Computed values

bilayer of GaSe-type Ga2SSe (Se-Ga-Ga-S from the bottom) on HfS2 midway between AbC AbbA and AbC BccB stacking, sites lettered from the bottom, anions in capitals, strained to a common lattice by rev-vdW-DF2 (remark: not checked against measurements; sensitive to the choice of valence shells) → energy relative to AbC AbbA stacking 18.88 meV per unit cell, interlayer spacing between the facing atomic planes 3.215 Å